First-principles data

We ran ωB97M-V//ωB97X-D3(BJ) on gaseous AgCl(NH3) (name: amminechlorosilver) and found that its weight of Ag-centered 5s orbitals in the fragmented anion's excess-electron orbital is 77 %, its weight of Cl-centered 3p orbitals in the fragmented anion's excess-electron orbital is 8 %, its excess-electron orbital weight outside the occupied shells of the isolated atoms (dissociated anion) is 12 % and its RMS radius of the excess-electron orbital in the fragmented anion is 2.3 Å.
We ran ωB97M-V//ωB97X-D3(BJ) on gaseous Ag(PMe3) (name: (trimethylphosphine)silver) and found that its weight of Ag-centered 5s orbitals in the fragmented anion's excess-electron orbital is 97 % and its RMS radius of the excess-electron orbital in the fragmented anion is 2.3 Å.